Computed values

1. CrMoN2 (P-3m1): MACE-MPA-0 (machine-learned potential) atomic volume 9.2 Å^3/atom
2. BaCaF4 (R-3m): PBE+D3 direction-averaged hole mass mh (harmonic mean) 3.528 m_e
3. Au2Hf2MnF14 (C2/m): PBE+U atomic volume 15.7 Å^3/atom
4. AlBNSb (P3m1): r2SCAN meta-GGA elastic constant C33 268.7 GPa, elastic constant C44 20.99 GPa, Poisson's ratio νH in the Hill approximation 0.308